Computed values

* baddeleyite-type HfO2, defect pair of an interstitial N atom and Si at the Hf position (N_i–Si_Hf), energetically preferred configuration in each charge state: DD-r2SCAN (remark: not checked against measurements) lowest principal value of the elastic dipole tensor for q = -1, E_F = E_VBM (positive = expansive) 1.5 eV, middle eigenvalue of the elastic dipole tensor, charge state -1, E_F at the valence band maximum (positive for lattice expansion) 12.6 eV, maximum eigenvalue of the elastic dipole tensor P_ij for q = -1 and E_F = E_VBM (positive = expansive) 22.9 eV
* 4H-SiC, Fe at the Si position (Fe_Si), energetically preferred configuration in each charge state: DD-r2SCAN (remark: not checked against measurements) minimum principal component of the elastic dipole tensor for q = 0 (positive = expansive) 0.0 eV, second-largest principal component of the elastic dipole tensor for charge state 0 (positive if the defect expands the lattice) 7.4 eV, highest principal component of the elastic dipole tensor, P_max (charge state 0, positive for expansion of the host) 7.5 eV
* diamond cubic Si (space group Fd-3m), defect pair of an interstitial C atom and substitutional Sn (C_i–Sn_Si), energetically preferred configuration in each charge state: r2SCAN minimum principal component of the elastic dipole tensor for q = 0 (positive = expansive) 0.6 eV, second-largest principal component of the elastic dipole tensor for charge state 0 (positive if the defect expands the lattice) 11.6 eV, highest principal component of the elastic dipole tensor, P_max (charge state 0, positive for expansion of the host) 23.0 eV